Task: estimate the HSE06 result for a vacant O site near the interface of SiO$_{2}$ on 4H-SiC (0001) and (000-1) (4H-SiC(000$\bar{1}$)/a-SiO$_{2}$, C face, interface 2, 5.3 Å into a-SiO$_{2}$, site coordinated by 2 Si) (remark: one site in one model; this method missed its lab check; includes rebonding).
Answer: configuration-coordinate difference ΔQ between the +2 and 0 charge states 15.6 amu^½ Å

Task: estimate the HSE06 result for a silver substitutional on gallium in IGZO (InGaZnO$_{4}$) in P2/m (cation-ordered phase, lowest-total-energy configuration at each defect charge) (remark: not checked against measurements).
Answer: relaxation volume for q = -1, E$_{F}$ at the VBM 8.8 Å^3 and ΔV$_{rel}$ (q = -1, E$_{F}$ = E$_{C}$) 5.1 Å^3

Task: estimate the r²SCAN-D4/SMD//B3LYP-D4 with no outer waters result for the aqueous equilibrium [Al(H2O)6]³⁺ + C4H4O4²⁻ ⇌ [Al(C4H4O4)(H2O)5]⁺ + H2O (ligand, in any protonation state: succinate) (remark: the same calculation in ωB97M-V/SMD missed its lab check; the method's mean absolute error on like measurements is 8.8 log units).
Answer: lg K for complex formation at 25 °C 22.9

Q: What does PBEsol on r²SCAN geometries give for Sb on W's site in amorphous WN (mean over sites) (remark: not checked against measurements; a learned potential made the glass; some hops differ from the host atom's; only 1 site gave a value; sites were chosen for an easy hop of the host's atom)?
A: The solute–vacancy binding energy for an adjacent W vacancy (positive = attraction) is 0.25 eV and the difference in vacancy-mediated diffusion activation energy from W self-diffusion, taken as barrier difference less vacancy binding energy is -1.55 eV.

Task: estimate the r²SCAN-D4//ωB97X-D3(BJ) result for electron attachment to an isolated Al(SiH$_{3}$)$_{3}$ molecule with dissociation into neutral Al(SiH$_{3}$)$_{2}$ and the SiH$_{3}$⁻ anion (remark: not checked against measurements).
Answer: thermochemical onset at 0 K 1.39 eV

Q: What does r2SCAN give for an O atom (of a hydroxyl; neighbours Zn at 2.00 Å (which has 4 O), In at 2.14 Å (5 O), In at 2.15 Å (5 O); H at 0.980 Å; 0.98 Å from the defect) at an O vacancy holding two H (charge +2; as one H on metal and a hydroxyl; the missing O was bonded to 1 In and 3 Zn; nearest metals Zn at 1.7 Å, Zn at 2.2 Å, Zn at 2.2 Å, In at 2.5 Å and Zn at 3.0 Å) in a-InGaZnO (In:Ga:Zn = 2:1:3) (remark: such values missed their lab check; a learned potential made the glass)?
A: The NQCC C_Q for ¹⁷O is -5.53 MHz and the η (EFG) is 0.11.

Task: estimate the RPBE on r²SCAN geometries result for shear displacement of 1/2[1$\bar{1}$1] across the (110) slip plane in tungsten (W) in Im$\bar{3}$m (ε$_{∥}$ = −2% (biaxial, in-plane, tension positive)) (remark: not checked against measurements).
Answer: unstable stacking energy, atoms relaxed only perpendicular to the fault plane 1647 mJ/m²

Task: estimate the harmonic transition-state theory on rev-vdW-DF2 result for the surface reaction cyclo[CH$_{2}$CH$_{2}$CH$_{2}$CH$_{2}$CH$_{2}$](ads) → cyclo[CH$_{2}$CH$_{2}$CH$_{2}$CH$_{2}$CH](ads) + H(ads) on HfN(100) with mixed Hf/N termination (remark: this method missed its lab check on barriers; the program warned about an electronic state).
Answer: lg(k$_{fwd}$/s⁻¹) at 200 °C 0.1, lg(k$_{fwd}$/s⁻¹) at 300 °C 2.2, lg(k$_{fwd}$/s⁻¹) at 400 °C 3.7, lg(k$_{rev}$/s⁻¹) at 300 °C, site-normalised, unit coverages -0.1 and common logarithm of the reaction probability per molecule striking the surface from the gas at 300 °C -9.7

Task: estimate the r2SCAN result for a Zn atom (bonded to 4 O; 3.58 Å from the defect) at an O vacancy (charge 0; the missing O was bonded to 2 Ga and 2 Zn; nearest metals Ga at 1.4 Å, Ga at 1.6 Å, Zn at 2.1 Å, Zn at 2.6 Å and Ga at 3.4 Å) in amorphous Ga-Zn oxide (Ga:Zn = 2:1) (remark: such values missed their lab check; a learned potential made the glass).
Answer: ⁶⁷Zn quadrupolar coupling constant C_Q 29.6 MHz and η (EFG) 0.47

Q: What does r²SCAN with semicore states give for a Zn atom (bonded to 4 O at 1.91 to 2.03 Å) in amorphous In-Zn oxide (In:Zn = 1:3) (defect-free, quenched sample 3) (remark: such values missed their lab check; a learned potential made the glass)?
A: The ⁶⁷Zn quadrupolar coupling constant C_Q is 15.3 MHz.

Q: What does PBEsol ΔSCF on r²SCAN+rVV10 geometries give for an F atom (in F3Si; bonded to Si; one of 2 alike) of reacted SiF4 (split into F3Si (on O and Zr) and F (on Zr)) on pristine monoclinic ZrO$_{2}$($\bar{1}$11) (at a coverage of 0.75/nm²) (remark: not checked against measurements; other products may be lower)?
A: The F 1s BE shift (reference: F attached to Si in SiF$_{4}$ vapor) is -2.04 eV.

Q: What does r2SCAN give for polar orthorhombic (Pca21) Hf$_{0.5}$Zr$_{0.5}$O$_{2}$ with Nb on 12.5% of the cation sites and N on 6.25% of the anion sites (zero pressure, one Hf$_{14}$Zr$_{14}$Nb$_{4}$O$_{60}$N$_{4}$ SQS) (remark: not checked against measurements)?
A: The direction-averaged optical permittivity is 5.32.

Q: What does r2SCAN give for an In atom (neighbours O at 2.04, 2.19, 2.20 and 2.26 Å; nearest metal Ga at 3.02 Å; 2.04 Å from the defect) at an O vacancy (charge +1; the missing O was bonded to 2 In and 1 Ga; nearest metals Ga at 1.8 Å, In at 2.0 Å, In at 2.9 Å, In at 3.3 Å and Zn at 3.3 Å) in amorphous In-Ga-Zn oxide (In:Ga:Zn = 3:1:1) (remark: not checked against measurements; a learned potential made the glass; this method's Ga and In couplings were 30 to 70% too small in two measured radicals; the isotropic part lacks core polarization; this form is never the stable one in HSE06)?
A: The isotropic hyperfine constant A$_{iso}$ of ¹¹⁵In is 1990 MHz, the ¹¹⁵In hyperfine coupling tensor principal component (smallest in magnitude) is 1938 MHz, the middle eigenvalue of the In-115 hyperfine matrix (ordered by magnitude) is 1942 MHz and the principal value of A(¹¹⁵In) with the largest magnitude is 2090 MHz.

Task: estimate the ωB97X-D3(BJ) result for gaseous AlH2(SiMe3)⁻ (doublet, anion of: dihydrido(trimethylsilyl)aluminium).
Answer: center–ligand internuclear distance R(Al–H) 1.635 angstrom, Al–Si distance 2.461 angstrom, bond angle ∠(H–Al–H) 112 deg and θ(H–Al–Si) 112 deg

Task: estimate the HSE06 ΔSCF on r²SCAN+rVV10 geometries result for an O atom (in a molecule with no bond to the surface; bonded to H and C; accepting an H bond from O, donating an H bond to O) of intact adsorbed iPrOH on Si(100)-(2×1) with every dimer capped by one OH and one H, the OH groups aligned on one side of the row (at a coverage of 0.85/nm²).
Answer: O 1s core-electron binding energy (CEBE) from the adsorbate-free substrate's vacuum level on a scale anchored to one measured line 536.99 eV

Q: What does r²SCAN+rVV10 give for the reaction O-H* + Ru(EtCp)2 → O-Ru(EtCp)* + EtCpH (Ru(EtCp)2 = bis(ethylcyclopentadienyl)ruthenium) at a full inhibitor layer of acetylacetone (enol) (bound by Hacac + OH* → C5H7O2* + H2O; 2.0 per nm²) on amorphous TiO2 with 4.1 OH per nm² (1.46 nm² cell) (remark: not checked against measurements; one patch of a glass that a learned potential made)?
A: The energy change of reaction from isolated reactants to adsorbed products is 0.94 eV and the overall reaction energy, separated reactants to separated products is 0.78 eV.

Q: What does B2GP-PLYP-D3(BJ)//ωB97X-D3(BJ) give for gas-phase SnFCl fragmenting into SnCl and atomic fluorine (remark: not checked against measurements)?
A: The D_0 is 5.06 eV.

Task: estimate the rev-vdW-DF2 result for iPr-dad adsorbed on Co/Si-terminated CoSi2(110) (iPr-dad: 1,4-diisopropyl-1,4-diazabutadiene) (remark: this method missed its lab check).
Answer: ΔE$_{ads}$ (negative for stable adsorption) -2.69 eV and formation energy E$_{f}$ with respect to gaseous CH$_{4}$, NH$_{3}$ and H$_{2}$ 5.60 eV

Q: What does HSE06 on r²SCAN geometries give for a Ga atom (bonded to 4 O at 1.80 to 1.94 Å) in a-InGaZnO (In:Ga:Zn = 1:3:6) (pristine structure from quench run 1) (remark: such values missed their lab check; a learned potential made the glass)?
A: The C_Q(⁷¹Ga) is 27.7 MHz.

Task: estimate the PBEsol (partly with r²SCAN force constants) + T-matrix result for Bi on Si's site in zinc-blende GeSi in F-43m (ordered model, charge +1) (remark: not checked against measurements; from a small supercell, whose images affect the defect strongly; the real, disordered material conducts heat much less well).
Answer: resonance frequency for phonon scattering 1.6 THz

Task: estimate the ωB97M-V/SMD//B3LYP-D4 result for the first transition state in the aqueous cleavage of the Si-O bond of Si(OSiH3)2(CH3)-OSiH3 (a cluster model of a low-k organosilicate) by NH3 (3 further explicit waters, etchant at 1 mol/L, associative path; at this point: Si-N forms).
Answer: Wiberg bond index of the Si–O bond to the leaving group 0.61, IAO atomic charge at the Si centre 1.77 e, leaving-oxygen IAO charge -1.00 e and Wiberg bond order (WBO) of the forming silicon–nitrogen bond 0.18

Q: What does r2SCAN give for Va$_\text{O}$-mediated C$_\text{O}$ diffusion in bixbyite indium oxide (path: the lowest for long-range travel, charge 0) (remark: depends on the cell's size; a rival form or path lies close; not checked against measurements)?
A: The E$_{m}$(ΔV/V$_{0}$ = -1.5%, hydrostatic strain) is 2.034 eV, the E$_{m}$(ΔV/V$_{0}$ = +1.5%, hydrostatic strain) is 1.981 eV, the lowest migration barrier over all orientations under -2% biaxial strain in the (001) plane is 1.885 eV, the lowest migration barrier over all orientations under +2% biaxial strain in the (001) plane is 1.730 eV, the minimum hopping barrier among orientations at ε = -1% under uniaxial stress σ ∥ [110] is 1.965 eV and the minimum hopping barrier among orientations at ε = +1% under uniaxial stress σ ∥ [110] is 1.948 eV.

Q: What does r2SCAN give for wurtzite GaN with In on 8.33% of the cation sites ((0001) film at -3% biaxial strain, one quasi-random Ga44In4N48 cell, single domain) (remark: the same calculation in r2SCAN+rVV10 missed its lab check)?
A: The piezoelectric charge constant d$_{33}$,f of a clamped film, perpendicular to the film plane is 1.04 pm/V.

Task: estimate the PBE0-D3(BJ)//ωB97X-D3(BJ) result for dissociative electron ionisation of an isolated SbHF$_{2}$ molecule into SbHF⁺, atomic fluorine and 2 outgoing electrons (remark: not checked against measurements).
Answer: thermochemical onset at 0 K 13.24 eV